Calculated properties

At the DFT (r2SCAN) level, a (210)-oriented surface of hafnium nickel silicide (HfNiSi) (Pnma) (spin polarisation off) shows an E<sub>surf</sub> of 2.18 J/m^2. According to linear response in r²SCAN, thorium boride (ThB<sub>6</sub>) (Pm-3m) has an EPC constant λ calculated with r2SCAN of 0.35.